## vapor-phase conversion of Hf(CH<sub>3</sub>O)<sub>2</sub>(CH<sub>3</sub>)<sub>2</sub> and Al(CH<sub>3</sub>)<sub>3</sub> into Hf(CH<sub>3</sub>O)(CH<sub>3</sub>)<sub>3</sub> and Al(CH<sub>3</sub>O)(CH<sub>3</sub>)<sub>2</sub> by exchange of ligands
collision-limit rate theory on ωB97M-V//ωB97X-D3(BJ) results
remark: not checked against measurements; no saddle was found, and the real rate may be far lower; the pair may be trapped as a complex
log10 of an upper limit on the reaction probability per collision at 100 °C in the high-pressure limit: -6.4
log10 of an upper limit on the reaction probability per collision at 200 °C in the high-pressure limit: -4.9
log10 of an upper limit on the reaction probability per collision at 300 °C in the high-pressure limit: -4.0
log10 of an upper limit on the reaction probability per collision at 400 °C in the high-pressure limit: -3.3

## vapor-phase conversion of AlH<sub>2</sub>Cl and BH<sub>3</sub> into AlH<sub>3</sub> and BH<sub>2</sub>Cl by exchange of ligands
collision-limit rate theory on ωB97M-V//ωB97X-D3(BJ) results
remark: not checked against measurements; no saddle was found, and the real rate may be far lower; the pair may be trapped as a complex
log10 of an upper limit on the reaction probability per collision at 100 °C in the high-pressure limit: -9.1
log10 of an upper limit on the reaction probability per collision at 200 °C in the high-pressure limit: -7.2
log10 of an upper limit on the reaction probability per collision at 300 °C in the high-pressure limit: -6.0
log10 of an upper limit on the reaction probability per collision at 400 °C in the high-pressure limit: -5.1

## gas-phase ligand exchange Hf(N(CH3)2)4 + AlH(CH3)2 → HfH(N(CH3)2)3 + Al(N(CH3)2)(CH3)2
collision-limit rate theory on ωB97M-V//ωB97X-D3(BJ) results
remark: not checked against measurements; no saddle was found, and the real rate may be far lower; the pair may be trapped as a complex
log10 of an upper limit on the reaction probability per collision at 100 °C in the high-pressure limit: -0.4
log10 of an upper limit on the reaction probability per collision at 200 °C in the high-pressure limit: -0.4
log10 of an upper limit on the reaction probability per collision at 300 °C in the high-pressure limit: -0.4
log10 of an upper limit on the reaction probability per collision at 400 °C in the high-pressure limit: -0.4

## protonolysis reaction Rh(CH<sub>3</sub>O)Cl<sub>2</sub>(g) + CH<sub>3</sub>OH(g) → Rh(CH<sub>3</sub>O)<sub>2</sub>Cl(g) + HCl(g)
collision-limit rate theory on ωB97M-V//ωB97X-D3(BJ) results
remark: this method missed its lab check on rates; no saddle was found, and the real rate may be far lower
log10 of an upper limit on the reaction probability per collision at 100 °C in the high-pressure limit: -5.2
log10 of an upper limit on the reaction probability per collision at 200 °C in the high-pressure limit: -4.4
log10 of an upper limit on the reaction probability per collision at 300 °C in the high-pressure limit: -3.9
log10 of an upper limit on the reaction probability per collision at 400 °C in the high-pressure limit: -3.5

## protonolysis reaction ZrF<sub>4</sub> + (CH<sub>3</sub>)<sub>3</sub>CNH<sub>2</sub> → Zr((CH<sub>3</sub>)<sub>3</sub>CNH)F<sub>3</sub> + HF in the gas phase
collision-limit rate theory on ωB97M-V//ωB97X-D3(BJ) results
remark: this method missed its lab check on rates; no saddle was found, and the real rate may be far lower
log10 of an upper limit on the reaction probability per collision at 100 °C in the high-pressure limit: -14.3
log10 of an upper limit on the reaction probability per collision at 200 °C in the high-pressure limit: -11.5
log10 of an upper limit on the reaction probability per collision at 300 °C in the high-pressure limit: -9.7
log10 of an upper limit on the reaction probability per collision at 400 °C in the high-pressure limit: -8.4